Calculated properties

[DFT (r2SCAN)] Sr2HfTiO6 in Pc, (100) surface: surface energy per unit area = 1.3 J/m²
[r2SCAN+rVV10] Zn2Ni(BF4)2F6 in R-3: volume = 11 Å3/atom